Calculated properties

crystal; system; method; remark; result
SiH2OH* → SiHOH* + H* on Ru(0001); -; rev-vdW-DF2; "this method missed its lab check; a bond is so stretched that an adsorbate may be little more than its pieces"; forward barrier Ea,fwd, referenced to the adsorbed reactant 0.00 eV
the second transition state in the aqueous oxidation of the Ge-Ge bond of GeH(GeH3)F-GeH3 (a cluster model of germanium) by peracetic acid; "3 further explicit waters, etchant at 1 mol/L, multistep oxidation; at this point: Ge-O forms, Ge-Ge breaks and O-O breaks"; ωB97M-V/SMD//B3LYP-D4; -; "Ge-Ge Wiberg bond order (bond to the leaving group) 0.69; partial charge on the central Ge from IAO population analysis 0.75 e; leaving-germanium IAO charge 0.18 e"
the gas-phase reaction W(NEtMe)6 → WH(NEtMe)5 + MeN=CHMe; -; transition-state theory on ωB97M(2)//PBE0-D3(BJ); not checked against measurements; "log10 of the high-pressure-limit unimolecular rate constant k∞ in s⁻¹ at 200 °C -15.5; log10 of the high-pressure-limit unimolecular rate constant k∞ in s⁻¹ at 300 °C -10.5; log10 of the high-pressure-limit unimolecular rate constant k∞ in s⁻¹ at 400 °C -7.0"
an isolated pair of neutral K and Y atoms; lowest electronic state found, relative to the separate atoms; scalar-relativistic PBE0; not checked against measurements; "pair potential V(r) at r = 0.6 Å 786.3 eV; pair potential V(r) at r = 0.7 Å 493.7 eV; pair potential V(r) at r = 0.8 Å 319.7 eV; pair potential V(r) at r = 0.9 Å 209.1 eV; pair potential V(r) at r = 1 Å 138.7 eV; pair potential V(r) at r = 1.1 Å 94.78 eV"